Q: What does r2SCAN+U give for rhombohedral Co₃O₇P in R3m, #160?
A: The magnetization M is 0.00 μB/atom.

Task: estimate the DFT (r2SCAN) result for Mn2Ga in P4/nmm.
Answer: magnetization M 0.00 μB/atom
Experiment gives Mn2Ga (D022, I4/mmm) a saturation moment per atom of 0.47 μB.

Task: estimate the r2SCAN+rVV10 result for Tl2CuAuTe2 in Pmn21.
Answer: magnetization M 0.00 μB/atom

Q: What does DFT (PBE) give for Bi2TeS in P3m1?
A: The magnetization M is 0.00 μB/atom.